Simulation summary

Q: What does r2SCAN meta-GGA give for Ge2ON2 [Cmc21]?
A: The elastic modulus c44 is 62.9 GPa, the elastic modulus c55 is 57.3 GPa and the elastic modulus c66 is 68.1 GPa.

Task: estimate the r2SCAN meta-GGA result for NiY3Ge3 [C2/m, #12].
Answer: elastic modulus c44 71.4 GPa, elastic modulus c55 49.0 GPa, elastic modulus c66 63.7 GPa, elastic modulus c15 -5.7 GPa, elastic modulus c25 4.7 GPa and elastic modulus c35 0.1 GPa